a mean-field microkinetic model on RPBE//rev-vdW-DF2 (worse than guessing on published processes) gives thermal ALD, NiCp(NO)/H2O2, Ni on Ni(111) (doses: 10 Pa for 2 s then 100 Pa for 10 s, with 5 s purges) (remark: this model missed its lab check; the model has no sink for the precursor's carbon, so any that stays limits growth; no growth of Ni, with solid C favoured; that may be false, as this functional puts deposition too far uphill) a net Ni deposition per ALD cycle at 100 °C of 0.00 atoms/nm² and a net Ni deposition per ALD cycle at 200 °C of 0.027 atoms/nm².
a mean-field microkinetic model on r2SCAN+rVV10//rev-vdW-DF2 (worse than guessing on published processes) predicts that Ni(CO)4/Si3H8 thermal ALD of NiSi on Ni/Si-terminated NiSi(010), cell axes ordered b < a < c (doses: 10 Pa for 2 s then 100 Pa for 10 s, with 5 s purges) (remark: this model missed its lab check; growth from the precursor alone may be false; the model has no sink for the precursor's carbon, so any that stays limits growth; saturation is unsure, as dense layers rebuild the surface; unlimited, CVD-like growth from an endless supply of gas, off the film's composition, with solid C favoured; the amount may depend on the film's assumed reach) has a net Ni deposition per ALD cycle at 100 °C of 37 atoms/nm² and a net Si deposition per ALD cycle at 100 °C of 70 atoms/nm².